{"formula": "double perovskite Ba2MgTeO6", "case": "vanadium-for-Te substitution, 1 of 4 replaced", "xc": "r2SCAN+D3(BJ)-ATM", "net μ_spin per cell [μB]": 1, "maximum local spin moment [μB]": 0.137}